Computed values

At the ωB97M-V/SMD//B3LYP-D4 with no outer waters level, [In(C2H3N3)(OH)(H2O)4]²⁺(aq) (octahedral, singlet, ligand bound by 1 ring N, protonated at ring N; ligand, in any protonation state: 1,2,3-triazole) shows an In–N(ring) Wiberg bond index of 0.36, a Wiberg index for the indium–hydroxide bond of 0.61 and a Wiberg index of the indium–water bond of 0.28.